Calculated properties

| compound | symmetry | case | theory | remark | result |
|---|---|---|---|---|---|
| niobium zirconium oxide NbZrO4 | P-4m2 | biaxially strained by +1.2% in the (001) plane | DFT (PBE) | doubtful: the average over energy may be far from the value at the Fermi level itself, and can even change the other way | density of states within about 0.2 eV of the Fermi level 0.645 states/eV per atom |
| B31 nickel monosilicide | - | - | DFT-LDA | - | density of states within about 0.2 eV of the Fermi level 0.251 states/eV per atom |
| hafnium molybdenum selenide Hf4MoSe10 | - | sheet | DFT-LDA | - | density of states within about 0.2 eV of the Fermi level 0.453 states/eV per atom |
| platinum palladium silicide PtPdSi2 | P2_1/m | - | SCAN | - | density of states within about 0.2 eV of the Fermi level 0.224 states/eV per atom |
| iron cobalt boride FeCoB2 | I-4m2 | uniaxial strain ε = +1% along [100] | DFT (PBEsol) | - | density of states within about 0.2 eV of the Fermi level 0.567 states/eV per atom; spin polarisation near the Fermi level -44.04 %; largest spin moment on one atom 1.497 μB; energy relative to the unstrained cell 0.774 meV/atom; uniaxial stress, positive in tension 3.154 GPa |
| Cu3Au-type PtCu3 | - | - | DFT (r2SCAN) | - | density of states within about 0.2 eV of the Fermi level 0.398 states/eV per atom |
| Zr3Cu4Si2 | P-62m | - | DFT (PBE) | - | density of states within about 0.2 eV of the Fermi level 0.377 states/eV per atom |
| CsCl-type YRh | - | - | LDA (VWN) | doubtful | density of states within about 0.2 eV of the Fermi level 0.361 states/eV per atom; mean Fermi velocity 3.632 10⁵ m/s |
| Ag2CaSiO4 | I-42m | - | DFT (PBEsol) | - | density of states within about 0.2 eV of the Fermi level 0.030 states/eV per atom |
| In4NPSb2 | R3m | external pressure of 1 GPa | DFT (PBE) | - | density of states within about 0.2 eV of the Fermi level 0.158 states/eV per atom |
| Mo-Pt compound MoPt2 | Immm | applied [001]–[010] shear of +4.5% | DFT (PBE) | - | density of states within about 0.2 eV of the Fermi level 0.598 states/eV per atom; mean Fermi velocity 5.422 10⁵ m/s |
| molybdenum chromium silicide MoCrSi2 | P2_1 | +1.6% biaxial strain parallel to (100), zero out-of-plane strain | TPSS | - | density of states within about 0.2 eV of the Fermi level 0.924 states/eV per atom |